First-principles data

formula	space group	case	functional	result
monoclinic lithium mercury gallium chloride (LiHgGaCl$_{4}$)	C2/m	-	r2SCAN+rVV10	abs(C$_{Q}$) for Hg 16.8 MHz; frequency of the uppermost Hg NQR line 8.54 MHz
tetragonal Ag$_{2}$CeLaO$_{2}$Se$_{2}$	P4mm	-	DFT-HSE06	calculated smallest direct band-gap energy E$_{g}$,dir 2.16 eV
monoclinic MnO$_{11}$P$_{4}$	P2$_{1}$/c	T = 300 K	r2SCAN+U	50% thermal conductivity accumulation frequency at 100 nm grain size 72 cm^-1; 90% thermal conductivity accumulation frequency at 100 nm grain size 426 cm^-1
LaTi0.625Sc0.375O3	Pnma	random alloy	r2SCAN+U	net spin magnetic moment per atom 0.00 Bohr magnetons per atom
tetragonal calcium manganese cobalt silicide (CaMnCoSi$_{2}$)	I-4m2	-	r2SCAN + SOC	μ$_{orb}$ of Mn (spins ∥ c) 0.017 Bohr magnetons; μ$_{orb}$ of Co (spins ∥ c) 0.035 Bohr magnetons; orbital magnetic moment of manganese with spins along the a axis 0.019 Bohr magnetons; orbital magnetic moment of cobalt with spins along the a axis 0.022 Bohr magnetons
MgV$_{0.5}$Cr$_{1.5}$O$_{4}$	Fd-3m	substitutionally disordered alloy	r2SCAN+U	net spin magnetic moment per atom 0.00 Bohr magnetons per atom
SrGa2B2O7	Cmcm	at 300 K	DFT-r2SCAN	lattice thermal conductivity along the a axis within a single 100 nm grain 2.1 W/m-K
monoclinic sodium uranium nitride (Na$_{2}$UN$_{3}$)	C2/m	-	r2SCAN shifted to the HSE06 gap + SOC	absorption threshold for vertical transitions at α = 10 μm⁻¹ 1.07 eV; optical absorption coefficient for vertical transitions at a wavelength of 589 nm 15 per μm